Computed values

compound; case; theory; remark; ¹⁷⁷Hf HFC principal value Aii (lowest in magnitude) [MHz]; hafnium-177 hyperfine interaction tensor eigenvalue with the middle absolute value [MHz]; ¹⁷⁷Hf principal hyperfine coupling constant (largest in magnitude) [MHz]
baddeleyite-type hafnium dioxide; complex formed by Ta incorporated on the Hf sublattice and Sr incorporated on the Hf sublattice, charge 0, spin 1/2, about C1 symmetry, nucleus: Hf with 7 O at 2.02 to 2.46 Å, 2.03 Å from the atom with the most spin; HSE06; the isotropic part lacks core polarization; -22.6; -23.4; -25.7